First-principles data

Formula & Case & Method & Remark & Result \\
\hline
single gas-phase pair of neutral Sr and Xe atoms & lowest electronic state found, relative to the separate atoms & scalar-relativistic Hartree-Fock & not checked against measurements & interaction energy at a separation of 1.4 Å 75.71 eV; interaction energy at a separation of 1.5 Å 56.54 eV; interaction energy at a separation of 1.6 Å 42.11 eV; interaction energy at a separation of 1.8 Å 23.31 eV; interaction energy at a separation of 2 Å 13.09 eV; interaction energy at a separation of 2.2 Å 7.414 eV \\
the aqueous equilibrium [Zn(H2O)6]²⁺ + C4H4O6²⁻ ⇌ [Zn(C4H4O6)(H2O)5] + H2O & ligand, in any protonation state: L-tartrate & LC-ωPBE-D3(BJ)/SMD//B3LYP-D4 with no outer waters & the same calculation in ωB97M-V/SMD missed its lab check; the method's mean absolute error on like measurements is 8.8 log units & log10 of the stability constant at 25 °C 7.8 \\